First-principles data

Q: What does transition-state theory on ωB97M-V//r²SCAN+rVV10 give for the reaction O-H* + MoO2Cl2 → O-MoO2Cl* + HCl at a full inhibitor layer of (3-aminopropyl)triethoxysilane (bound by APTES + H* → SiC7H18NO2* + C2H6O; 1.4 per nm²) on non-crystalline SiO2 with 4.1 surface OH groups per square nanometer (A = 1.45 nm², P = 10 Pa) (remark: not checked against measurements; an unconfirmed saddle; one patch of a glass that a learned potential made; the slab has a lower form; with estimated vibrations)?
A: The Arrhenius activation energy for reaction from the adsorbed state (400 °C) is 1.04 eV, the log10 of the rate constant from the adsorbed state in s⁻¹ at 400 °C is 5.4, the log10 k_r (reverse reaction, k_r in s⁻¹) at 400 °C is 11.5 and the log10 of the reaction probability at 400 °C is -6.0.